Calculated properties

Task: estimate the HSE06 ΔSCF on r²SCAN geometries result for B on Mg's site next to N on O's site in MgO (Fm-3m) (charge -2, atom: Mg with 5 O at 2.06 to 2.15 Å, 1 N at 2.17 Å and 1 B at 2.51 Å, 2.2 Å from the defect) (remark: such values missed their lab check, which had only other elements; the frozen core may make Mg's shifts 10 to 20% too large).
Answer: Mg 2p BE shift vs. pristine crystal -0.78 eV